| Crystal | Space group | Case | Theory | Remark | Result |
|---|---|---|---|---|---|
| InGaSe3 | C2/m | Hg substituting for Ga, 1 in 6 | r2SCAN+D3(BJ) | doubtful: the moment doesn't fit the electron count, so bands are partly filled on this k-mesh | M$_{tot}$ per cell 0.561 Bohr magnetons; maximum spin magnetic moment on a single atom 0.114 Bohr magnetons |
| Co$_5$Ni | No. 189 | neutral Ni vacancy defect, periodic cell with 36 atoms | PBEsol | - | average nearest-neighbor outward relaxation at the defect site -0.023 angstrom; maximum displacement of a host atom from its unrelaxed position 0.037 angstrom |